| Formula | Space group | Theory | Formation energy per atom [eV atom⁻¹] |
|---|---|---|---|
| monoclinic Sr7Pd4 | C2/m, no. 12 | DFT-r2SCAN | -0.45 |
| monoclinic Sr4Nb3O10 | P2_1/c, no. 14 | r2SCAN+rVV10 | -3.14 |
| triclinic Hf2ON2 | P1, no. 1 | DFT-r2SCAN | -2.47 |
| Nb2In | I4/mmm | DFT-r2SCAN | -0.05 |